First-principles data

compound & symmetry & case & theory & result & observed \\
\hline
hafnium oxide (HfO2) & No. 205 & - & r2SCAN, harmonic & lowest optical phonon at Γ (negative if imaginary) by r2SCAN -138 cm⁻¹; highest phonon at Γ without the LO shift by r2SCAN 698 cm⁻¹; lowest phonon among the waves that double the cell (negative if imaginary) by r2SCAN -37 cm⁻¹; most imaginary phonon (negative, or 0 if there is none) by r2SCAN -138 cm⁻¹; top of the phonon spectrum by r2SCAN 699 cm⁻¹ & HfO2 (monoclinic, P21/c): highest zone-centre phonon = 774 cm⁻¹ (highest Raman-active mode, Raman spectroscopy) \\
vaterite lutetium borate & No. 15 & - & r2SCAN, harmonic & lowest optical phonon at Γ (negative if imaginary) by r2SCAN 77 cm⁻¹; highest phonon at Γ without the LO shift by r2SCAN 1224 cm⁻¹; lowest phonon among the waves that double the cell (negative if imaginary) by r2SCAN 65 cm⁻¹; most imaginary phonon (negative, or 0 if there is none) by r2SCAN 0 cm⁻¹; top of the phonon spectrum by r2SCAN 1224 cm⁻¹; mean phonon frequency by r2SCAN 509 cm⁻¹ & - \\
Cs6TlGaSb4 & No. 11 & - & r2SCAN, harmonic & lowest optical phonon at Γ (negative if imaginary) by r2SCAN 17 cm⁻¹; highest phonon at Γ without the LO shift by r2SCAN 236 cm⁻¹; lowest phonon among the waves that double the cell (negative if imaginary) by r2SCAN 9 cm⁻¹; most imaginary phonon (negative, or 0 if there is none) by r2SCAN 0 cm⁻¹; top of the phonon spectrum by r2SCAN 243 cm⁻¹; mean phonon frequency by r2SCAN 66 cm⁻¹ & - \\
Lu3HfN4 & Pm-3m & - & r2SCAN, harmonic & lowest optical phonon at Γ (negative if imaginary) by r2SCAN 135 cm⁻¹; highest phonon at Γ without the LO shift by r2SCAN 524 cm⁻¹; lowest phonon among the waves that double the cell (negative if imaginary) by r2SCAN 102 cm⁻¹; most imaginary phonon (negative, or 0 if there is none) by r2SCAN 0 cm⁻¹; top of the phonon spectrum by r2SCAN 616 cm⁻¹; mean phonon frequency by r2SCAN 307 cm⁻¹ & - \\
Mg4Be16Se17S3 & No. 115 & element: Mg & r2SCAN+rVV10, harmonic & lowest optical phonon at Γ (negative if imaginary) by r2SCAN 20 cm⁻¹; highest phonon at Γ without the LO shift by r2SCAN 600 cm⁻¹; lowest phonon among the waves that double the cell (negative if imaginary) by r2SCAN 9 cm⁻¹; most imaginary phonon (negative, or 0 if there is none) by r2SCAN 0 cm⁻¹; top of the phonon spectrum by r2SCAN 605 cm⁻¹; mean phonon frequency by r2SCAN 307 cm⁻¹ & - \\
Ca3MgPd2Ag & No. 63 & - & r2SCAN, harmonic & lowest optical phonon at Γ (negative if imaginary) by r2SCAN 42 cm⁻¹; highest phonon at Γ without the LO shift by r2SCAN 283 cm⁻¹; lowest phonon among the waves that double the cell (negative if imaginary) by r2SCAN 25 cm⁻¹; most imaginary phonon (negative, or 0 if there is none) by r2SCAN 0 cm⁻¹; top of the phonon spectrum by r2SCAN 293 cm⁻¹; mean phonon frequency by r2SCAN 133 cm⁻¹ & - \\
PrNiSbO6 & No. 149 & element: Ni & r2SCAN, harmonic & lowest optical phonon at Γ (negative if imaginary) by r2SCAN 123 cm⁻¹; highest phonon at Γ without the LO shift by r2SCAN 701 cm⁻¹; lowest phonon among the waves that double the cell (negative if imaginary) by r2SCAN 36 cm⁻¹; most imaginary phonon (negative, or 0 if there is none) by r2SCAN 0 cm⁻¹; top of the phonon spectrum by r2SCAN 710 cm⁻¹; mean phonon frequency by r2SCAN 390 cm⁻¹ & - \\
V3Os5CuGe & R3m & element: Ge & r2SCAN, harmonic & lowest optical phonon at Γ (negative if imaginary) by r2SCAN 94 cm⁻¹; highest phonon at Γ without the LO shift by r2SCAN 294 cm⁻¹; lowest phonon among the waves that double the cell (negative if imaginary) by r2SCAN 48 cm⁻¹; most imaginary phonon (negative, or 0 if there is none) by r2SCAN 0 cm⁻¹; top of the phonon spectrum by r2SCAN 340 cm⁻¹; mean phonon frequency by r2SCAN 181 cm⁻¹ & - \\